First-principles data

Crystal  Symmetry  Theory  Result
BaTi$_{4}$V$_{6}$O$_{24}$  R$\bar{3}$  r²SCAN+U  shear modulus 35 GPa; E 81 GPa
RuInGa$_{2}$  P4$_{2}$/mnm  HSE06 hybrid DFT  calculated energy gap 0.0 eV